{"formula": "Mg2Zn3SSe4", "sg": "R3m", "xc": "PET-OMat-S (machine-learned potential)", "bulk modulus [GPa]": 52}
{"formula": "TiAuAl", "sg": "Cmcm", "xc": "PBEsol", "bulk modulus [GPa]": 145}